When a full inhibitor layer of (diethylamino)trimethylsilane (bound by SiMe3(NEt2) + H* → SiC3H9* + C4H11N) on amorphous Al2O3 with 7.2 OH per 100 Å² of surface (grafting density 2.7 molecules/nm², 1.11 nm² simulation cell) is calculated with rev-vdW-DF2//r2SCAN+rVV10 (remark: r2SCAN+rVV10 missed its lab check on layers' densities and losses; one patch of a glass that a learned potential made; the slab has a lower form; this layer may not form), the mean reaction energy per molecule is -0.99 eV and the reaction energy of putting back the most weakly held molecule is -0.89 eV.
When a full inhibitor layer of methoxytrimethylsilane (bound by SiMe3(OMe) → SiC4H11O* + ½ H2) on clean Mo(110) surface (grafting density 2.6 molecules/nm², 1.54 nm² simulation cell) is calculated with rev-vdW-DF2//r2SCAN+rVV10 (remark: r2SCAN+rVV10 missed its lab check on layers' densities and losses), the mean reaction energy per molecule is -1.05 eV and the reaction energy of putting back the most weakly held molecule is -0.96 eV.